First-principles data

* Nb2Mo3(11-20) surface in R-3m, rhombohedral, slab thickness = 9.0 Å: PBEsol work function 4.50 eV
* FePt2Ni(100) surface in I-4m2, tetragonal, slab thickness = 3.7 Å: PBEsol work function 5.17 eV